* orthorhombic Al3P2As [C222], Ti_Al defect (next to 1 As and 3 P), substituted fraction x = 1/12: DFT (LDA) net magnetic moment of the simulation cell (spin only) 1 μ_B, maximum spin magnetic moment on a single atom 0.814 μ_B
* trigonal Co2PdNi3 [P3m1], Zn_Ni defect (site 1 of 3), 16.7% Zn doping, -3% biaxial strain in the (0001) plane: DFT-PBEsol lattice constant a 2.449 Å, c-axis lattice parameter 12.54 Å, mean dopant-site bond length (CN = 12) 2.542 Å, relative change in mean atomic volume 0.922 %